Simulation summary

Calculations on Mg2BiH (magnesium bismuth hydride) (Pnma, #62) with r2SCAN meta-GGA yield a mean Bader effective charge Q_B of Mg of 1.59 e, a mean Bader effective charge Q_B of Bi of -2.23 e and a mean Bader effective charge Q_B of H of -0.95 e.